Computed values

compound, system, method, remark, result
unsupported 8-cation-layer ZrO2 (112) slab cleaved from the tetragonal P42/nmc phase, "indexed on a 3.6 × 3.6 × 5.2 Å cell, with 1 × (O replaced by 2 Cl) on each face per 37 Å² cell", r2SCAN on r2SCAN+rVV10 geometries, not checked against measurements; the bare film is only metastable; it may have no barrier to the lower form; only metastable, "substitution energy per O replaced with 2 Cl, relative to the clean slab, with HCl as reactant and H2O as by-product (negative if exothermic) -2.601 eV"
isolated slab with 6 metal-atom layers built from bulk antipolar Pbca HfO2 in the (100) orientation, "indexed on a 10.0 × 5.2 × 5.0 Å cell, with 1 × (O replaced by NH) on each face per 26 Å² cell", LDA on r2SCAN+rVV10 geometries, not checked against measurements; the bare film is only metastable, "reaction energy relative to the bare film per O replaced by NH, with NH3 consumed and H2O released (negative if favorable) 1.314 eV"
a free-standing (101) film of 5 cation layers cut from tetragonal (P42/nmc) Hf0.5Zr0.5O2, "indexed on a 3.6 × 3.6 × 5.2 Å cell, Hf and Zr in alternate planes, with 4 H2O taken up on each face per 45 Å² cell", LDA on r2SCAN+rVV10 geometries, the same calculation in r2SCAN+rVV10 missed its lab check; the bare film is only metastable; it may have no barrier to the lower form; only metastable, reaction energy per H2O taken up by the bare film (negative if exothermic) -1.480 eV